MoSTe [P3m1], sheet, thickness of 3 layers by PBE+D3(BJ) (remark: doubtful) -> density of states within about 0.2 eV of the Fermi energy 0.109 states/eV per atom
fluorite-type lutetium dihydride, (111) face, 11.6 Å slab by revPBE -> density of states within about 0.2 eV of the Fermi energy 0.206 states/eV per atom
Sn4Ge3 [C2/m], (110) surface, 8.0 Å film by SCAN -> density of states within about 0.2 eV of the Fermi energy 0.403 states/eV per atom
Cr2Te4V [C2/m] by GGA-PBEsol -> density of states within about 0.2 eV of the Fermi energy 0.525 states/eV per atom, spin polarization near the Fermi level 75.14 %, largest single-site spin moment (m_max) 3.734 Bohr magnetons